Computed values

| compound | symmetry | case | theory | remark | result |
|---|---|---|---|---|---|
| Ba5Ga | P4/mmm | - | HISS | - | calculated energy gap 0.00 eV |
| CaAgI5Br | P1 | on the lattice of SrAgI5Br | r²SCAN | doubtful: it relaxed to a cell whose proportions differ from the given one's by over 8%; without LO-TO splitting | top zone-centre optical mode 180 cm-1 |
| Pt4AlGe3 | Pm | - | r²SCAN | - | bulk modulus K 166 GPa |
| ZrTe2 | R-3m | - | HSE06+D3(BJ) | - | N(E) within ~0.2 eV of EF 0.202 states/eV per atom; ⟨vF⟩ 5.924 10⁵ m/s |
| MoSi2C3 | I-4m2 | - | PBEsol+DMFT | - | largest screened d-shell local moment in the paramagnetic phase 0.403 μ_B; highest instantaneous on-site magnetic moment of the d electrons 1.808 μ_B; mass enhancement factor 1.302 |
| Hf3N | R-3c | - | r²SCAN | - | N(E) within ~0.2 eV of EF 0.627 states/eV per atom |
| PbCdSe2 | Pmc2_1 | - | GGA-PBEsol | - | me* 0.45 m0 |
| Cu6AlGa | P-6m2 | - | r²SCAN | - | ρph(300 K) in the ab plane 5.447 uOhm cm; phonon-limited resistivity along the c axis at 300 K 3.746 uOhm cm; electron-phonon mass enhancement parameter λ 0.285; mean free path le of conduction electrons at 300 K 18.21 nm |